Calculated properties

HSE06 on r2SCAN+rVV10 geometries run on HfS2 (P-3m1) with Br on 5.56% of the S sites (1.7×10²¹ cm⁻³), bulk layered crystal, periodic array of neutral dopants, at the undoped r2SCAN+rVV10 lattice, no spin-orbit coupling (remark: not checked against measurements; unreliable, as the coarse k-mesh may polarize the carriers falsely) finished: minority-spin VBM minus majority-spin VBM = 0.020 eV, exchange splitting of the conduction band minimum (minority minus majority spin) = 0.179 eV